DFT (r2SCAN) predicts that PbVNi₂ in Pmmn has an energy of formation of 0.1 eV per atom.
DFT (r2SCAN) gives neutral v_O in VBeLiO₄ in R3 (O-rich) a defect formation energy of 5.6 eV.
DFT (r2SCAN) gives AlMn₈Si₇N₁₆ in I4̄ a largest atomic moment of 3.71 μB, a magnetisation of 0.01 T, a size of the spin polarisation at Fermi level of 7 % and a lead of parallel spins over the best other order of -322 meV per magnetic atom.
DFT (r2SCAN) predicts that CsCl-type AlIr has a root-mean-square Fermi velocity of 7.38 10⁵ m/s, a plasma frequency along a of 4.38 eV, a plasma frequency along b of 4.38 eV and a plasma frequency along c of 4.38 eV.
DFT (r2SCAN) predicts that the (110) surface of TiVSb4 in P4/mcc (slab: large) has an adsorption energy of H by r2SCAN of -0.49 eV, an adsorption energy of N by r2SCAN of -1.01 eV and an adsorption energy of H less that of N by r2SCAN of 0.52 eV.
DFT (r2SCAN) gives Hf15TaGe16 in Cm a density of 11.57 g/cm³, an energy above competing phases of 34 meV/atom, a cohesive energy of 5.82 eV/atom and a states at Fermi level of 0.25 per eV per atom.
DFT (r2SCAN) gives Zr₃CN₂ in P3̄m1 a net moment of 0.0 μB per atom.
DFT (r2SCAN) predicts that ordered Cu₂Te₂.₅S₀.₅ in Pmmn has a bulk modulus of 60 GPa.